| crystal | symmetry | system | theory | remark | result |
|---|---|---|---|---|---|
| U3Si2C2 | I4/mmm | (110) surface, ending in U3Si2C2 over U3Si2C2 | r²SCAN | - | surface energy γ 1.4 J m-2 |
| orthorhombic VMg2N3 | Cmc21 | Mg_i, at the chemical potential limit most favorable to the defect | r²SCAN with HSE06 band edges | further charges may be stable | formation energy for EF in the middle of the band gap 1.17 eV |
| cubic ordered In0.25Al0.75P | P-43m | V_In | HSE06 | - | photoluminescence linewidth at 300 K for recombination of a valence-band hole with the defect in charge state -2 0.30 eV |
| monoclinic PdTa2Se2S4 | C2/m | - | r²SCAN+rVV10 | - | E_f -0.9 eV/atom |